Task: estimate the r²SCAN+rVV10 result for the (001) surface of Ge4Se3S (space group P-1).
Answer: IP 5.0 eV

Task: estimate the r²SCAN result for the (11-1) surface of HfZrO4 (space group P21/c).
Answer: IP 7.2 eV

Task: estimate the r²SCAN result for a (10-1) slab of Gd2B4O9 (space group No. 2).
Answer: IP 7.2 eV

Task: estimate the r²SCAN result for a (01-12) slab of radium indium oxide Ra3In4O9 (space group No. 166).
Answer: IP 4.0 eV

Task: estimate the r²SCAN result for a (001) slab of SrSeO4 (space group No. 88).
Answer: IP 7.5 eV

Q: What does r²SCAN+rVV10 give for the (100) surface of SbAsSe3 (space group Pnma)?
A: The IP is 5.3 eV.

Task: estimate the r²SCAN result for a (011) slab of barium gadolinium zinc oxide BaGd2ZnO5 (space group No. 62).
Answer: IP 4.6 eV

Q: What does r²SCAN give for a (110) slab of Ga2SiS (space group No. 122)?
A: The IP is 5.3 eV.

Task: estimate the r²SCAN result for a (10-1) slab of copper molybdenum oxide Cu2MoO5 (space group No. 12).
Answer: IP 6.7 eV

Task: estimate the r²SCAN result for a (010) slab of cadmium titanium oxide CdTiO3 (space group No. 33).
Answer: IP 6.7 eV

Q: What does r²SCAN give for a (100) slab of silver tin selenide Ag2SnSe3 (space group No. 36)?
A: The IP is 5.5 eV.

Q: What does r²SCAN give for a (010) slab of CaLaCoNbO6 (space group No. 7)?
A: The IP is 5.0 eV.

Q: What does r²SCAN give for a (001) slab of sodium zinc vanadium oxide Na2ZnV2O7 (space group No. 113)?
A: The IP is 5.8 eV.

Q: What does r²SCAN give for a (100) slab of CaTiSiO5 (space group No. 15)?
A: The IP is 6.9 eV.

Task: estimate the r²SCAN result for the (102) surface of tetragonal NaTaO3 (space group P4/mbm).
Answer: IP 6.7 eV

Task: estimate the r²SCAN result for a (001) slab of cesium copper sulfide CsCuS4 (space group No. 19).
Answer: IP 3.9 eV

Task: estimate the r²SCAN+U+rVV10 result for the (101) surface of CuMg2V2O8 (space group P21/c).
Answer: IP 7.5 eV

Task: estimate the r²SCAN result for the (011) surface of K2TeS3 (space group P21/c).
Answer: IP 5.4 eV

Task: estimate the r²SCAN+rVV10 result for a (10-14) slab of NaSbSe2 (space group No. 166).
Answer: IP 4.5 eV

Task: estimate the r²SCAN+rVV10 result for a (110) slab of cadmium beryllium telluride Cd2BeTe3 (space group No. 36).
Answer: IP 5.7 eV

Task: estimate the r²SCAN result for the (110) surface of high-temperature clinoenstatite (MgSiO3) (space group C2/c).
Answer: IP 7.3 eV

Task: estimate the r²SCAN+rVV10 result for a (001) slab of Y2Te2S (space group No. 70).
Answer: IP 5.3 eV

Q: What does r²SCAN give for a (110) slab of β-HfMo2O8 (space group No. 15)?
A: The IP is 9.2 eV.

Q: What does r²SCAN give for a (100) slab of dmitryivanovite (CaAl2O4)?
A: The IP is 5.0 eV.

Task: estimate the r²SCAN result for a (111) slab of antifluorite Li2O.
Answer: IP 4.1 eV

Task: estimate the r²SCAN+D4 result for a (20-1) slab of monoclinic GeP.
Answer: IP 5.4 eV

Task: estimate the r²SCAN result for a (001) slab of Ba2Ca(BO3)2 (space group No. 12).
Answer: IP 4.2 eV

Task: estimate the r²SCAN+rVV10 result for a (010) slab of K2GeAs2 (space group No. 72).
Answer: IP 3.0 eV

Q: What does r²SCAN give for a (10-11) slab of CaAl2Si2-type BaMg2As2 (space group No. 164)?
A: The IP is 3.8 eV.

Task: estimate the r²SCAN result for the (100) surface of Ga2Si2O7 (space group C2/c).
Answer: IP 8.6 eV

Task: estimate the r²SCAN result for a (010) slab of Si2BP (space group No. 24).
Answer: IP 5.2 eV

Q: What does r²SCAN+rVV10 give for a (11-20) slab of indium aluminum selenide InAlSe3 (space group No. 169)?
A: The IP is 6.1 eV.